{"formula": "Hf2Pd9Sn", "sg": "P4/mmm", "case": "neutral Pd-on-Hf antisite, 24-atom cell", "xc": "HSE06", "electronic DOS in a window of about ±0.4 eV centered on the Fermi energy [states/eV per atom]": 0.284}
{"formula": "C15 Co2Zr", "xc": "optB88-vdW", "electronic DOS in a window of about ±0.4 eV centered on the Fermi energy [states/eV per atom]": 1.241}
{"formula": "NbMo3S2Se6", "sg": "P3m1", "xc": "revTPSS", "electronic DOS in a window of about ±0.4 eV centered on the Fermi energy [states/eV per atom]": 0.234}
{"formula": "Pt2Si", "sg": "I4/mmm", "xc": "optB86b-vdW", "electronic DOS in a window of about ±0.4 eV centered on the Fermi energy [states/eV per atom]": 0.285}
{"formula": "Sc3ZrSn2N2", "sg": "P3m1", "xc": "r2SCAN+SOC", "electronic DOS in a window of about ±0.4 eV centered on the Fermi energy [states/eV per atom]": 0.377}
{"formula": "CoGe3Ni4Y2", "sg": "P-4m2", "xc": "r2SCAN", "electronic DOS in a window of about ±0.4 eV centered on the Fermi energy [states/eV per atom]": 0.606, "near-E_F spin polarization [%]": -18.02, "highest spin magnetic moment among all atomic sites [μ_B]": 1.982}
{"formula": "Nb4Ta5", "sg": "Fmmm", "xc": "LDA (VWN)", "electronic DOS in a window of about ±0.4 eV centered on the Fermi energy [states/eV per atom]": 1.385}
{"formula": "Ca3La5Se8", "sg": "R-3m", "xc": "PBEsol", "electronic DOS in a window of about ±0.4 eV centered on the Fermi energy [states/eV per atom]": 0.461}
{"formula": "Al3Co3CuTa2", "sg": "Amm2", "xc": "r2SCAN", "electronic DOS in a window of about ±0.4 eV centered on the Fermi energy [states/eV per atom]": 0.561}
{"formula": "C3GaHf4", "sg": "P63/mmc", "case": "Si replacing C (SiC) (site 2 of 2), 1 in 18", "xc": "PBEsol", "electronic DOS in a window of about ±0.4 eV centered on the Fermi energy [states/eV per atom]": 0.222}
{"formula": "HfSe2Te4Zr2", "sg": "Cm", "xc": "rev-vdW-DF2", "electronic DOS in a window of about ±0.4 eV centered on the Fermi energy [states/eV per atom]": 0.296}
{"formula": "CaN4NaTa2", "sg": "P2/m", "xc": "r2SCAN", "electronic DOS in a window of about ±0.4 eV centered on the Fermi energy [states/eV per atom]": 0.244, "energy of mixing ΔE_mix (reference states: CaTaN2 and NaTaN2, both in space group R-3m) [meV/atom]": -10.83}
{"formula": "Ge2Pd2Sr", "sg": "I4/mmm", "case": "Ba replacing Sr (BaSr), 1 in 5", "xc": "PBEsol", "electronic DOS in a window of about ±0.4 eV centered on the Fermi energy [states/eV per atom]": 0.555}
{"formula": "Ag3Au8Sr", "sg": "Cm", "case": "Li replacing Ag (LiAg) (next to 4 Ag and 12 Au), 11.1% Li", "xc": "HSE06", "electronic DOS in a window of about ±0.4 eV centered on the Fermi energy [states/eV per atom]": 0.204}
{"formula": "Au3Yb7", "sg": "P63mc", "case": "Ca replacing Yb (CaYb) (site 1 of 3), 1 in 28", "xc": "PBEsol", "electronic DOS in a window of about ±0.4 eV centered on the Fermi energy [states/eV per atom]": 6.377}
{"formula": "Cu10SrZr", "sg": "Pmmm", "xc": "optB88-vdW", "electronic DOS in a window of about ±0.4 eV centered on the Fermi energy [states/eV per atom]": 0.547}
{"formula": "CoMo2Rh", "sg": "P4/mmm", "case": "W replacing Mo (WMo), 1 in 16", "xc": "r2SCAN", "electronic DOS in a window of about ±0.4 eV centered on the Fermi energy [states/eV per atom]": 0.641}
{"formula": "Cu4La2MgSi3", "sg": "P-4m2", "xc": "r2SCAN+SOC", "electronic DOS in a window of about ±0.4 eV centered on the Fermi energy [states/eV per atom]": 0.418}
{"formula": "Ba2MgAu4Si3", "sg": "P-4m2", "xc": "PBEsol", "electronic DOS in a window of about ±0.4 eV centered on the Fermi energy [states/eV per atom]": 0.420}
{"formula": "GaGe2Y2", "sg": "C2/m", "xc": "optPBE-vdW", "electronic DOS in a window of about ±0.4 eV centered on the Fermi energy [states/eV per atom]": 0.483}
{"formula": "Ag2Au3Sn3", "sg": "P63/mcm", "xc": "PBEsol", "electronic DOS in a window of about ±0.4 eV centered on the Fermi energy [states/eV per atom]": 0.335}
{"formula": "HfPd6Sc", "sg": "P4/mmm", "case": "Au replacing Pd (AuPd) (next to 4 Hf and 8 Pd), 1 in 24", "xc": "r2SCAN+rVV10", "remark": "doubtful: the average over energy may be far from the value at the Fermi level itself, and can even change the other way", "electronic DOS in a window of about ±0.4 eV centered on the Fermi energy [states/eV per atom]": 0.194}
{"formula": "NbSn4Ti", "sg": "I4/mcm", "case": "Hf replacing Nb (HfNb), 1 in 4", "xc": "TM", "electronic DOS in a window of about ±0.4 eV centered on the Fermi energy [states/eV per atom]": 0.716}
{"formula": "AgBaGe2Mg", "sg": "I-4m2", "case": "In replacing Ge (InGe), 1 in 18", "xc": "PBEsol", "electronic DOS in a window of about ±0.4 eV centered on the Fermi energy [states/eV per atom]": 0.281}